First-principles data

[DFT-r2SCAN] Au4Sn2BiSb (space group P2) (remark: doubtful: it includes the strain energy of another functional's geometry): formation energy = -0.04 eV per atom
[r2SCAN+rVV10] MgZn2Cl6 (space group #12): formation energy = -1.68 eV per atom
[DFT-PBEsol] Ca4Ga6O12S (space group #217): formation energy = -2.29 eV per atom
[MS-PBEl] K3BrI2 (space group #44): formation energy = -1.61 eV per atom
[DFT-PBEsol] SrCa3Rh2Ag2N2 (space group #69): formation energy = -0.55 eV per atom
[DFT (LDA)] Ti2In3 (space group Fdd2) (remark: doubtful: it includes the strain energy of another functional's geometry): formation energy = -0.12 eV per atom
[rSCAN] MgCdO2 (space group P4/mmm) (remark: doubtful: it includes the strain energy of another functional's geometry): formation energy = -2.00 eV per atom
[WC] Ni2W2Si3Ge (space group P4mm): formation energy = -0.06 eV per atom